[r2SCAN meta-GGA] Sc3Se in #63: root-mean-square Fermi velocity = 2.33 10⁵ m/s, plasma frequency along a = 2.91 eV, plasma frequency along b = 0.82 eV, plasma frequency along c = 1.61 eV